Simulation summary

| Compound | Space group | Method | Result |
|---|---|---|---|
| rhombohedral Sc8AsSe4S3 | No. 166 | r²SCAN | reflectance (450 nm) 16 %; reflectance (550 nm) 31 %; reflectance (633 nm) 51 %; reflectance (650 nm) 54 % |
| Sr(NH3)2I2 | C2/m | r2SCAN+rVV10 | mean electron mass 0.39 electron masses |